Calculated properties

formula & symmetry & system & theory & remark & result \\
\hline
Mo₂C & Pbcn, orthorhombic & nitrogen interstitial (Nᵢ), another low-energy site, N with 6 Mo and 2 C neighbors, 2.07 Å from the nearest ideal Mo lattice position & DFT (r2SCAN) & rough, from a coarse k-mesh & relaxation volume ΔV_rel 4.7 Å3 \\
HfO₂ & Pca2₁, orthorhombic & lanthanum–tantalum complex (La_Hf–Ta_Hf), lowest-energy configuration for each charge state & DFT (r2SCAN) & not checked against measurements & Ω_rel for q = -3 with E_F at the valence-band maximum 18.4 Å3; defect relaxation volume in charge state -3 at E_F = E_CBM 13.1 Å3 \\
4H-SiC & P6₃mc, hexagonal & aluminum–boron complex (Al_Si–B_Si), lowest-energy configuration for each charge state & DD-r2SCAN & not checked against measurements & Ω_rel at q = 0 0.0 Å3; rate of change of formation energy with (001) in-plane biaxial tensile strain at charge 0 -1 meV/%; minimum ∂E_form/∂ε over orientations, uniaxial tension along [100] with lateral relaxation, charge state 0 -5 meV/%; maximum ∂E_form/∂ε over orientations, uniaxial tension along [100] with lateral relaxation, charge state 0 2 meV/% \\
cuprite (Cu₂O) & - & chlorine–chlorine complex (Cl_O–Cl_O), lowest-energy configuration for each charge state & DD-r2SCAN & not checked against measurements & Ω_rel at q = 0 -6.9 Å3; (dE_f/dε_∥)_min over orientations, (001) biaxial strain, tension positive, q = 0 0 meV/%; largest (most positive or least negative) strain derivative of the formation energy among defect orientations, (001) biaxial tension, q = 0 30 meV/%; minimum ∂E_form/∂ε over orientations, uniaxial tension along [110] with lateral relaxation, charge state 0 -42 meV/%; maximum ∂E_form/∂ε over orientations, uniaxial tension along [110] with lateral relaxation, charge state 0 59 meV/% \\
beta-Ga₂O₃ & - & chlorine–zinc complex (Cl_O–Zn_Ga), lowest-energy configuration for each charge state & DFT (r2SCAN) & not checked against measurements & Ω_rel for q = +2 with E_F at the valence-band maximum 11.8 Å3; defect relaxation volume in charge state +2 at E_F = E_CBM 26.2 Å3; strain derivative of the defect formation energy, dE_f/dε, for biaxial tension in the (001) plane, q = +2, E_F at the VBM -121 meV/%; rate of change of formation energy with axial tensile strain, stress applied along [100] only, charge +2, electron chemical potential at the valence band maximum 34 meV/% \\
rutile SnO₂ & P4₂/mnm, tetragonal & nitrogen–niobium complex (N_O–Nb_Sn), lowest-energy configuration for each charge state & DFT (r2SCAN) & not checked against measurements & Ω_rel at q = 0 0.3 Å3; rate of change of formation energy with (001) in-plane biaxial tensile strain at charge 0 -19 meV/%; strain derivative of the defect formation energy under uniaxial tension along [100], charge state 0 -4 meV/% \\
alpha-quartz SiO2 & P3221 & Hf on Si's site next to a vacancy of Si, in its lowest form at each charge & hybrid DFT (HSE06) & depends on the cell's size; not checked against measurements & Ω_rel at q = 0 2.1 Å3; rate of change of formation energy with (001) in-plane biaxial tensile strain at charge 0 -57 meV/%; minimum ∂E_form/∂ε over orientations, uniaxial tension along [100] with lateral relaxation, charge state 0 -58 meV/%; maximum ∂E_form/∂ε over orientations, uniaxial tension along [100] with lateral relaxation, charge state 0 -10 meV/% \\
cubic BAs & F-43m & interstitial Ti, in the lowest form on its migration path & DFT (r2SCAN) & not checked against measurements & Ω_rel at q = 0 16.3 Å3 \\
beta-Si3N4 & P63/m & Ti on Si's site next to interstitial H, in its lowest form at each charge & DFT (r2SCAN) & not checked against measurements & Ω_rel for q = +1 with E_F at the valence-band maximum 8.9 Å3; defect relaxation volume in charge state +1 at E_F = E_CBM 11.2 Å3; strain derivative of the defect formation energy, dE_f/dε, for biaxial tension in the (001) plane, q = +1, E_F at the VBM -208 meV/%; strain derivative of the defect formation energy for uniaxial stress along [100] (tensile strain positive), charge state +1, E_F at the VBM, minimum over defect orientations -88 meV/%; maximum strain derivative of the defect formation energy over orientations, uniaxial tension along [100], charge state +1, Fermi level at the VBM -43 meV/% \\
ZnO & - & silver–hydrogen complex (Ag_Zn–Hᵢ), lowest-energy configuration for each charge state & DD-r2SCAN & not checked against measurements & Ω_rel for q = +1 with E_F at the valence-band maximum 12.4 Å3; defect relaxation volume in charge state +1 at E_F = E_CBM 14.9 Å3; strain derivative of the defect formation energy, dE_f/dε, for biaxial tension in the (001) plane, q = +1, E_F at the VBM -234 meV/%; strain derivative of the defect formation energy for uniaxial stress along [100] (tensile strain positive), charge state +1, E_F at the VBM, minimum over defect orientations -84 meV/%; maximum strain derivative of the defect formation energy over orientations, uniaxial tension along [100], charge state +1, Fermi level at the VBM -54 meV/% \\
cubic Y₂O₃ & - & aluminum–vacancy complex (Al_Y–Va_Y), lowest-energy configuration for each charge state & DFT (r2SCAN) & not checked against measurements & Ω_rel for q = -3 with E_F at the valence-band maximum 4.4 Å3; defect relaxation volume in charge state -3 at E_F = E_CBM -8.7 Å3; biaxial strain coefficient of the defect formation energy ((001) plane, tensile positive), lowest value over all orientations, charge state -3, Fermi energy at the valence-band edge -122 meV/%; max. slope of formation energy vs. (001) biaxial tensile strain across orientational variants of the defect, q = -3, E_F = VBM 20 meV/%; strain derivative of the defect formation energy for uniaxial stress along [110] (tensile strain positive), charge state -3, E_F at the VBM, minimum over defect orientations -129 meV/%; maximum strain derivative of the defect formation energy over orientations, uniaxial tension along [110], charge state -3, Fermi level at the VBM 92 meV/% \\
bixbyite In2O3 & Ia-3 & Ga on In's site next to interstitial O, in its lowest form at each charge & DD-r2SCAN & not checked against measurements & Ω_rel at q = 0 -0.5 Å3; (dE_f/dε_∥)_min over orientations, (001) biaxial strain, tension positive, q = 0 -16 meV/%; largest (most positive or least negative) strain derivative of the formation energy among defect orientations, (001) biaxial tension, q = 0 37 meV/%; minimum ∂E_form/∂ε over orientations, uniaxial tension along [110] with lateral relaxation, charge state 0 -42 meV/%; maximum ∂E_form/∂ε over orientations, uniaxial tension along [110] with lateral relaxation, charge state 0 33 meV/% \\
Co & P6₃/mmc, hexagonal & helium interstitial migration, ferromagnetic, at the highest saddle for diffusion along [001], He next to 6 Co & RPBE & rough, from a coarse k-mesh & relaxation volume ΔV_rel 7.8 Å3 \\
diamond (C) & - & molybdenum at a substitutional site (Mo_C), lowest-energy configuration for each charge state & hybrid DFT (HSE06) & - & Ω_rel for q = -1 with E_F at the valence-band maximum 14.2 Å3; defect relaxation volume in charge state -1 at E_F = E_CBM 13.4 Å3; biaxial strain coefficient of the defect formation energy ((001) plane, tensile positive), lowest value over all orientations, charge state -1, Fermi energy at the valence-band edge -765 meV/%; max. slope of formation energy vs. (001) biaxial tensile strain across orientational variants of the defect, q = -1, E_F = VBM -677 meV/%; strain derivative of the defect formation energy for uniaxial stress along [110] (tensile strain positive), charge state -1, E_F at the VBM, minimum over defect orientations -379 meV/%; maximum strain derivative of the defect formation energy over orientations, uniaxial tension along [110], charge state -1, Fermi level at the VBM -335 meV/% \\
theta-Al₂O₃ & C2/m, monoclinic & hafnium–nitrogen complex (Hf_Al–N_O), lowest-energy configuration for each charge state & hybrid DFT (HSE06) & not checked against measurements & Ω_rel at q = 0 13.1 Å3; rate of change of formation energy with (001) in-plane biaxial tensile strain at charge 0 -276 meV/%; strain derivative of the defect formation energy under uniaxial tension along [100], charge state 0 -81 meV/% \\
LaAl₂ & Fd3̄m, cubic & nitrogen–vacancy complex (Nᵢ–Va_La) & DFT (r2SCAN) & - & relaxation volume in a 192-site supercell 4.1 Å3; distance from the point-defect atom to the closest aluminum atom 1.88 Å; distance from the N defect atom to the center of the vacant site 2.12 Å; QTAIM charge of the N defect atom -2.13 e \\
Si & - & carbon–platinum complex (C_Si–Pt_Si), lowest-energy configuration for each charge state & hybrid DFT (HSE06) & - & Ω_rel for q = -1 with E_F at the valence-band maximum -28.0 Å3; defect relaxation volume in charge state -1 at E_F = E_CBM -25.1 Å3; biaxial strain coefficient of the defect formation energy ((001) plane, tensile positive), lowest value over all orientations, charge state -1, Fermi energy at the valence-band edge 188 meV/%; max. slope of formation energy vs. (001) biaxial tensile strain across orientational variants of the defect, q = -1, E_F = VBM 269 meV/%; strain derivative of the defect formation energy for uniaxial stress along [110] (tensile strain positive), charge state -1, E_F at the VBM, minimum over defect orientations 47 meV/%; maximum strain derivative of the defect formation energy over orientations, uniaxial tension along [110], charge state -1, Fermi level at the VBM 199 meV/% \\
TiSi₂ & Cmcm, orthorhombic & bromine interstitial (Brᵢ), energetically most favorable site, Br dislodges Si and takes its place, 6 Ti and 7 Si around Br, host Si moved off regular sites & DFT (r2SCAN) & rough, from a coarse k-mesh & relaxation volume ΔV_rel 29.7 Å3 \\
GaN & - & iron–hydrogen complex (Fe_Ga–Hᵢ), lowest-energy configuration for each charge state & hybrid DFT (HSE06) & not checked against measurements & Ω_rel at q = 0 7.7 Å3; rate of change of formation energy with (001) in-plane biaxial tensile strain at charge 0 -162 meV/%; minimum ∂E_form/∂ε over orientations, uniaxial tension along [100] with lateral relaxation, charge state 0 -68 meV/%; maximum ∂E_form/∂ε over orientations, uniaxial tension along [100] with lateral relaxation, charge state 0 -29 meV/% \\
zinc-blende GaAs & F-43m & interstitial Fe, in its lowest form at each charge & DFT (r2SCAN) & - & Ω_rel for q = +1 with E_F at the valence-band maximum 8.8 Å3; defect relaxation volume in charge state +1 at E_F = E_CBM 26.5 Å3; strain derivative of the defect formation energy, dE_f/dε, for biaxial tension in the (001) plane, q = +1, E_F at the VBM -45 meV/%; strain derivative of the defect formation energy for uniaxial stress along [110] (tensile strain positive), charge state +1, E_F at the VBM, minimum over defect orientations -27 meV/%; maximum strain derivative of the defect formation energy over orientations, uniaxial tension along [110], charge state +1, Fermi level at the VBM -18 meV/% \\
InP & - & cadmium–sulfur complex (Cd_In–S_P), lowest-energy configuration for each charge state & hybrid DFT (HSE06) & - & Ω_rel at q = 0 0.8 Å3; rate of change of formation energy with (001) in-plane biaxial tensile strain at charge 0 -3 meV/%; minimum ∂E_form/∂ε over orientations, uniaxial tension along [110] with lateral relaxation, charge state 0 -2 meV/%; maximum ∂E_form/∂ε over orientations, uniaxial tension along [110] with lateral relaxation, charge state 0 -1 meV/% \\
Ge & - & nitrogen–silicon complex (N_Ge–Si_Ge), lowest-energy configuration for each charge state & DD-r2SCAN & - & Ω_rel for q = +1 with E_F at the valence-band maximum -27.8 Å3; defect relaxation volume in charge state +1 at E_F = E_CBM -20.0 Å3; strain derivative of the defect formation energy, dE_f/dε, for biaxial tension in the (001) plane, q = +1, E_F at the VBM 166 meV/%; strain derivative of the defect formation energy for uniaxial stress along [110] (tensile strain positive), charge state +1, E_F at the VBM, minimum over defect orientations 75 meV/%; maximum strain derivative of the defect formation energy over orientations, uniaxial tension along [110], charge state +1, Fermi level at the VBM 88 meV/% \\
AlN & - & calcium–vacancy complex (Ca_Al–Va_N), lowest-energy configuration for each charge state & DD-r2SCAN & not checked against measurements & Ω_rel at q = 0 8.8 Å3; rate of change of formation energy with (001) in-plane biaxial tensile strain at charge 0 -235 meV/%; minimum ∂E_form/∂ε over orientations, uniaxial tension along [100] with lateral relaxation, charge state 0 -99 meV/%; maximum ∂E_form/∂ε over orientations, uniaxial tension along [100] with lateral relaxation, charge state 0 -52 meV/% \\
rhombohedral AlLaO₃ & R3̄c, rhombohedral & silicon–hydrogen complex (Si_Al–Hᵢ), lowest-energy configuration for each charge state & DFT (r2SCAN) & rough, as the host's stress is far from linear; not checked against measurements & Ω_rel at q = 0 3.4 Å3; rate of change of formation energy with (001) in-plane biaxial tensile strain at charge 0 -105 meV/%; minimum ∂E_form/∂ε over orientations, uniaxial tension along [100] with lateral relaxation, charge state 0 -216 meV/%; maximum ∂E_form/∂ε over orientations, uniaxial tension along [100] with lateral relaxation, charge state 0 99 meV/% \\